Calculated properties

| crystal | space group | functional | result |
|---|---|---|---|
| Zr5Si2Te2 | Cmce | DFT-r2SCAN | plasma frequency 1.39 eV; rms Fermi velocity 2.43 ×10⁵ m/s; resistivity times mean free path 68.3 ×10⁻¹⁶ Ω m²; lowest plasma frequency 1.22 eV; highest plasma frequency 1.64 eV; resistivity times mean free path along best axis 52.6 ×10⁻¹⁶ Ω m² |
| rhombohedral BiFeLa3 | R3m | r2SCAN+rVV10 | plasma frequency 4.43 eV; rms Fermi velocity 5.38 ×10⁵ m/s; resistivity times mean free path 13.8 ×10⁻¹⁶ Ω m²; lowest plasma frequency 4.42 eV; highest plasma frequency 4.44 eV; resistivity times mean free path along best axis 13.7 ×10⁻¹⁶ Ω m² |
| rhombohedral C3N2NbTi4 | R-3m | DFT-r2SCAN | plasma frequency 5.14 eV; rms Fermi velocity 6.00 ×10⁵ m/s; resistivity times mean free path 11.9 ×10⁻¹⁶ Ω m²; lowest plasma frequency 3.89 eV; highest plasma frequency 5.67 eV; resistivity times mean free path along best axis 10.1 ×10⁻¹⁶ Ω m² |
| tetragonal Al5IrMg | P4/mmm | DFT-r2SCAN | plasma frequency 4.84 eV; rms Fermi velocity 7.23 ×10⁵ m/s; resistivity times mean free path 16.6 ×10⁻¹⁶ Ω m²; lowest plasma frequency 4.74 eV; highest plasma frequency 5.04 eV; resistivity times mean free path along best axis 14.5 ×10⁻¹⁶ Ω m² |
| orthorhombic PtRhTe2 | Amm2 | DFT-r2SCAN | plasma frequency 4.19 eV; rms Fermi velocity 5.55 ×10⁵ m/s; resistivity times mean free path 16.2 ×10⁻¹⁶ Ω m²; lowest plasma frequency 3.32 eV; highest plasma frequency 5.16 eV; resistivity times mean free path along best axis 10.9 ×10⁻¹⁶ Ω m² |
| hexagonal ordered Hf2CTe0.5S0.5 | P-6m2 | DFT-r2SCAN | plasma frequency 3.06 eV; rms Fermi velocity 5.75 ×10⁵ m/s; resistivity times mean free path 32.5 ×10⁻¹⁶ Ω m²; lowest plasma frequency 2.32 eV; highest plasma frequency 3.37 eV; resistivity times mean free path along best axis 26.5 ×10⁻¹⁶ Ω m² |
| tetragonal InPt2Zr2 | P4/mbm | DFT-r2SCAN | plasma frequency 4.21 eV; rms Fermi velocity 5.56 ×10⁵ m/s; resistivity times mean free path 16.3 ×10⁻¹⁶ Ω m²; lowest plasma frequency 2.78 eV; highest plasma frequency 6.14 eV; resistivity times mean free path along best axis 8.32 ×10⁻¹⁶ Ω m² |
| tetragonal AuIrNi | P4/nmm | DFT-r2SCAN | plasma frequency 5.00 eV; rms Fermi velocity 4.20 ×10⁵ m/s; resistivity times mean free path 9.28 ×10⁻¹⁶ Ω m²; lowest plasma frequency 3.84 eV; highest plasma frequency 5.48 eV; resistivity times mean free path along best axis 7.39 ×10⁻¹⁶ Ω m² |
| triclinic Ag5In4 | P-1 | DFT-r2SCAN | plasma frequency 7.37 eV; rms Fermi velocity 11.3 ×10⁵ m/s; resistivity times mean free path 10.8 ×10⁻¹⁶ Ω m²; lowest plasma frequency 6.41 eV; highest plasma frequency 8.02 eV; resistivity times mean free path along best axis 9.18 ×10⁻¹⁶ Ω m² |
| hexagonal AlLa2 | P-62m | DFT-r2SCAN | plasma frequency 1.79 eV; rms Fermi velocity 2.32 ×10⁵ m/s; resistivity times mean free path 38.9 ×10⁻¹⁶ Ω m²; lowest plasma frequency 1.43 eV; highest plasma frequency 2.35 eV; resistivity times mean free path along best axis 22.6 ×10⁻¹⁶ Ω m² |
| tetragonal CoIr3Si4Zr2 | P-4m2 | DFT-r2SCAN | plasma frequency 3.71 eV; rms Fermi velocity 4.22 ×10⁵ m/s; resistivity times mean free path 17.1 ×10⁻¹⁶ Ω m²; lowest plasma frequency 2.86 eV; highest plasma frequency 4.06 eV; resistivity times mean free path along best axis 14.8 ×10⁻¹⁶ Ω m² |
| CmCuZnP2 | P3m1 | DFT-r2SCAN | plasma frequency 0.90 eV; rms Fermi velocity 3.94 ×10⁵ m/s; resistivity times mean free path 255 ×10⁻¹⁶ Ω m²; lowest plasma frequency 0.87 eV; highest plasma frequency 0.91 eV; resistivity times mean free path along best axis 251 ×10⁻¹⁶ Ω m² |
| ScNiBC | P4/nmm | DFT-r2SCAN | plasma frequency 2.82 eV; rms Fermi velocity 4.36 ×10⁵ m/s; resistivity times mean free path 29.1 ×10⁻¹⁶ Ω m²; lowest plasma frequency 2.54 eV; highest plasma frequency 3.32 eV; resistivity times mean free path along best axis 21.5 ×10⁻¹⁶ Ω m² |
| cubic CrGaNiRu | F-43m | DFT-r2SCAN | plasma frequency 2.58 eV; rms Fermi velocity 2.71 ×10⁵ m/s; resistivity times mean free path 22.1 ×10⁻¹⁶ Ω m²; spin polarisation of current 66 % |
| tetragonal Al3AuNi2 | P4/mmm | DFT-r2SCAN | plasma frequency 6.93 eV; rms Fermi velocity 9.19 ×10⁵ m/s; resistivity times mean free path 9.58 ×10⁻¹⁶ Ω m²; lowest plasma frequency 6.75 eV; highest plasma frequency 7.02 eV; resistivity times mean free path along best axis 9.34 ×10⁻¹⁶ Ω m² |
| orthorhombic InK2Te2 | Cmc21 | r2SCAN+rVV10 | plasma frequency 2.73 eV; rms Fermi velocity 9.87 ×10⁵ m/s; resistivity times mean free path 64.9 ×10⁻¹⁶ Ω m²; lowest plasma frequency 0.20 eV; highest plasma frequency 4.71 eV; resistivity times mean free path along best axis 21.8 ×10⁻¹⁶ Ω m² |
| hexagonal Cr3SiTi2 | P63/mmc | DFT-r2SCAN | plasma frequency 3.75 eV; rms Fermi velocity 2.81 ×10⁵ m/s; resistivity times mean free path 10.4 ×10⁻¹⁶ Ω m²; lowest plasma frequency 3.74 eV; highest plasma frequency 3.76 eV; resistivity times mean free path along best axis 10.0 ×10⁻¹⁶ Ω m² |
| hexagonal NbS | P-6m2 | DFT-r2SCAN | plasma frequency 6.09 eV; rms Fermi velocity 5.91 ×10⁵ m/s; resistivity times mean free path 8.23 ×10⁻¹⁶ Ω m²; lowest plasma frequency 5.50 eV; highest plasma frequency 7.13 eV; resistivity times mean free path along best axis 6.30 ×10⁻¹⁶ Ω m² |
| rhombohedral AuBaPdZn | R3m | DFT-r2SCAN | plasma frequency 4.24 eV; rms Fermi velocity 7.48 ×10⁵ m/s; resistivity times mean free path 21.7 ×10⁻¹⁶ Ω m²; lowest plasma frequency 2.35 eV; highest plasma frequency 4.93 eV; resistivity times mean free path along best axis 17.1 ×10⁻¹⁶ Ω m² |
| Ni3VTe2S2 | Cmm2 | DFT-r2SCAN | plasma frequency 2.23 eV; rms Fermi velocity 2.45 ×10⁵ m/s; resistivity times mean free path 26.2 ×10⁻¹⁶ Ω m²; lowest plasma frequency 1.89 eV; highest plasma frequency 2.68 eV; resistivity times mean free path along best axis 16.9 ×10⁻¹⁶ Ω m² |
| trigonal Nb2Ru4Zn3 | P-3m1 | DFT-r2SCAN | plasma frequency 2.63 eV; rms Fermi velocity 3.34 ×10⁵ m/s; resistivity times mean free path 25.9 ×10⁻¹⁶ Ω m²; lowest plasma frequency 2.09 eV; highest plasma frequency 3.47 eV; resistivity times mean free path along best axis 15.7 ×10⁻¹⁶ Ω m² |
| trigonal Ir2Ni2Rh | P-3m1 | DFT-r2SCAN | plasma frequency 6.56 eV; rms Fermi velocity 4.43 ×10⁵ m/s; resistivity times mean free path 5.94 ×10⁻¹⁶ Ω m²; lowest plasma frequency 4.90 eV; highest plasma frequency 7.25 eV; resistivity times mean free path along best axis 5.07 ×10⁻¹⁶ Ω m² |
| monoclinic La5Te6Y | C2/m | r2SCAN+rVV10 | plasma frequency 4.46 eV; rms Fermi velocity 6.06 ×10⁵ m/s; resistivity times mean free path 16.0 ×10⁻¹⁶ Ω m²; lowest plasma frequency 4.36 eV; highest plasma frequency 4.58 eV; resistivity times mean free path along best axis 15.3 ×10⁻¹⁶ Ω m² |
| tetragonal Pt3SnSr2Zn4 | P-4m2 | DFT-r2SCAN | plasma frequency 4.47 eV; rms Fermi velocity 7.19 ×10⁵ m/s; resistivity times mean free path 18.6 ×10⁻¹⁶ Ω m²; lowest plasma frequency 2.81 eV; highest plasma frequency 5.11 eV; resistivity times mean free path along best axis 14.3 ×10⁻¹⁶ Ω m² |
| TiNi2Zn | P4/mmm | DFT-r2SCAN | plasma frequency 4.63 eV; rms Fermi velocity 3.75 ×10⁵ m/s; resistivity times mean free path 9.05 ×10⁻¹⁶ Ω m²; lowest plasma frequency 4.30 eV; highest plasma frequency 4.79 eV; resistivity times mean free path along best axis 8.43 ×10⁻¹⁶ Ω m² |
| triclinic BaGaZn | P-1 | DFT-r2SCAN | plasma frequency 2.12 eV; rms Fermi velocity 3.59 ×10⁵ m/s; resistivity times mean free path 42.6 ×10⁻¹⁶ Ω m²; lowest plasma frequency 1.82 eV; highest plasma frequency 2.42 eV; resistivity times mean free path along best axis 33.5 ×10⁻¹⁶ Ω m² |
| rhombohedral Al8MgPt6 | R-3 | DFT-r2SCAN | plasma frequency 4.99 eV; rms Fermi velocity 8.45 ×10⁵ m/s; resistivity times mean free path 18.1 ×10⁻¹⁶ Ω m²; lowest plasma frequency 4.33 eV; highest plasma frequency 5.29 eV; resistivity times mean free path along best axis 16.5 ×10⁻¹⁶ Ω m² |
| CaTiIr2Ga | I-4m2 | DFT-r2SCAN | plasma frequency 3.30 eV; rms Fermi velocity 3.86 ×10⁵ m/s; resistivity times mean free path 18.7 ×10⁻¹⁶ Ω m²; lowest plasma frequency 3.16 eV; highest plasma frequency 3.36 eV; resistivity times mean free path along best axis 18.6 ×10⁻¹⁶ Ω m² |
| tetragonal AlGe4Hf2 | P-4m2 | DFT-r2SCAN | plasma frequency 3.88 eV; rms Fermi velocity 6.12 ×10⁵ m/s; resistivity times mean free path 24.1 ×10⁻¹⁶ Ω m²; lowest plasma frequency 2.25 eV; highest plasma frequency 4.47 eV; resistivity times mean free path along best axis 18.4 ×10⁻¹⁶ Ω m² |
| hexagonal HfIrSn | P-62m | DFT-r2SCAN | plasma frequency 2.97 eV; rms Fermi velocity 6.24 ×10⁵ m/s; resistivity times mean free path 36.5 ×10⁻¹⁶ Ω m²; lowest plasma frequency 0.84 eV; highest plasma frequency 5.00 eV; resistivity times mean free path along best axis 13.3 ×10⁻¹⁶ Ω m² |
| tetragonal Ba3Nb2O5S2 | I4/mmm | DFT-r2SCAN | plasma frequency 2.99 eV; rms Fermi velocity 5.33 ×10⁵ m/s; resistivity times mean free path 29.6 ×10⁻¹⁶ Ω m²; lowest plasma frequency 0.39 eV; highest plasma frequency 3.65 eV; resistivity times mean free path along best axis 19.8 ×10⁻¹⁶ Ω m² |
| orthorhombic La6SiSn2 | Amm2 | DFT-r2SCAN | plasma frequency 1.98 eV; rms Fermi velocity 2.62 ×10⁵ m/s; resistivity times mean free path 34.9 ×10⁻¹⁶ Ω m²; spin polarisation of current 5 % |